Computed values

At the r²SCAN+D3(BJ) level, Cl incorporated on the Se sublattice (Cl_Se) (site 1 of 9) in trigonal Hf3Zr2SSe9 (#156) (on 1 of 36 sublattice sites) (remark: doubtful) shows a net spin moment of the cell of 0.304 μB and a largest spin moment on one atom of 0.054 μB.

At the GGA-PBEsol level, a neutral Cd-on-In antisite in spinel CdIn2Se4 (Fd-3m) (28-atom cell) shows a density of states within about 0.4 eV of the Fermi level of 0.424 states/eV per atom.

According to HSE12s, a (100) slab of orthorhombic Ir3Co (#44) (6.7 Å slab) (remark: doubtful) has a work function of 4.52 eV.

At the MACE-MPA-0 (machine-learned potential) level, the (010) surface of CaWO4 (P2/c) (5.8 Å film) shows a surface energy of 0.46 J/m².

At the mBEEF level, a (11-20) slab of rhombohedral InSnSb (#160) (8.5 Å slab) shows a density of states within about 0.2 eV of the Fermi level of 0.280 states/eV per atom.

At the DFT-LDA level, a sheet of Mg2Ga2S2Se3 shows an ionization potential of 5.12 eV.

At the HSE06 hybrid DFT level, the (101) surface of BaIn2Te4 (P4/nbm) (8.1 Å film) shows a calculated band gap of 1.89 eV.

According to HSE06 hybrid DFT, a (001) slab of orthorhombic FeNi2 (#63) (7.0 Å slab) (remark: doubtful: the cells may be in different spin or electronic states, so their differences needn't come from the stated change) has a net magnetic moment of 1.63 μB per atom.

At the vdW-DF2 level, a neutral Ag vacancy (14-fold site) in BaAg6P2 (P4/mmm) (36-atom cell, from the pure elements) (remark: doubtful: it includes the strain energy of another functional's geometry) shows a formation energy of 0.20 eV.

At the r²SCAN+rVV10 level, a neutral W antisite on the Se site (W_Se) (site 3 of 7) in triclinic W2Re2SSe7 (#1) (24-atom supercell) (remark: doubtful: the cells may differ in a second way, such as a distortion that only some of them made, so their differences needn't come from the stated change) shows a density of states within about 0.4 eV of the Fermi level of 0.370 states/eV per atom.

According to r2SCAN meta-GGA, tetragonal MgZr2Ir3 (#123) has a formation energy of -0.82 eV per atom.

At the WC level, RbKH2I4 (I422) shows a calculated band gap of 3.69 eV.

At the HSE06 hybrid DFT level, Mo incorporated on the Cr sublattice (Mo_Cr) in rhombohedral K2BaCr2O8 (#166) (on 1 of 4 sublattice sites) shows a calculated widest gap near the Fermi level of 4.532 eV and a calculated gap between filled and empty levels of 4.532 eV.

At the r2SCAN meta-GGA level, Al substituting for In in Mg2NbRh4In (P4/mmm) (1 in 4) shows a lattice constant a of 4.372 Å, a lattice constant c of 6.352 Å, a mean distance from the doped site to its 14 nearest neighbours of 2.857 Å and a change in volume per atom of -1.431 %.

At the rVV10 level, a neutral vacancy on the Br sublattice (V_Br) in monoclinic HfBr2I2 (#13) (30-atom supercell) (remark: doubtful: it relaxed to a cell whose proportions differ from the given one's by over 8%) shows a net spin moment of the cell of 1 μB and a largest spin moment on one atom of 0.252 μB.

At the GGA-PBEsol level, Lu incorporated on the Sc sublattice (Lu_Sc) in tetragonal Sc2MoSi2 (#127) (on 1 of 12 sublattice sites) shows a substitution energy of 0.24 eV.